Calculated properties

am-SiO₂ with a surface OH concentration of 4.1 per nm², C atom (in C6H16N2Zr; bonded to 3 H and C; one of 2 alike) of the adsorbed product of the step O-H* + O-Zr(NEtMe)3* → (O)2Zr(NEtMe)2* + HNEtMe (earlier: Zr(NEtMe)4 binds at O-H and loses NEtMe as HNEtMe), coverage 0.69 × 10¹⁴ cm⁻² by HSE06 ΔSCF on r2SCAN+rVV10 geometries (remark: not checked against measurements; one small patch, and a learned potential made the glass; the surface is metastable, as it has a lower form; the product may have lower forms) → C 1s XPS binding-energy shift relative to C bonded to 3 H and C in gaseous tetrakis(ethylmethylamido)zirconium (TEMAZ) -0.04 eV
bare monoclinic HfO₂(001) substrate, ordered monolayer of the phosphonic acid C6H6F9O3P (R-PO(OH)2 → RPO3H* + H*, R = 1H,1H,2H,2H-perfluorohexyl, H* on a surface anion), 3.79 × 10¹⁴ molecules/cm², 1 per cell by rev-vdW-DF2 (remark: this kind of calculation missed its lab check; such tilts were far too large) → chain tilt angle from the surface normal 26 deg
Mo(PhMe)2 adsorbed on Mo(110) precovered with 9.1 O per nm², supercell area of 1.75 nm² by rev-vdW-DF2 (remark: includes a transfer of charge that depends on the cell, and is probably overstated) → adsorbate net charge from Bader charge analysis 0.68 e, adsorption-induced work function change -1.85 eV, highest harmonic wavenumber of the adsorbate 3131 cm-1
amorphous In-Ga-Zn oxide (In:Ga:Zn = 2:3:1), O atom (bonded to 1 In, 1 Ga and 1 Zn; to 1 In, 2 Ga and 1 Zn without the defect; 3.37 Å from the defect) at an O vacancy holding one H (charge +1; as H on metal; the missing O was bonded to 2 In and 2 Ga; nearest metals Ga at 1.9 Å, Ga at 2.2 Å, In at 2.4 Å, In at 2.4 Å and Zn at 3.5 Å) by r2SCAN (remark: not checked against measurements; a learned potential made the glass; without the cell's charged background, about 0.2 eV higher per unit of positive charge; with the core hole its sign may differ) → initial-state chemical shift of the O 1s binding energy from its mean in the defect-free film 0.48 eV, initial-state contribution to the O 1s binding energy shift, referenced to the same atom with no defect present 0.21 eV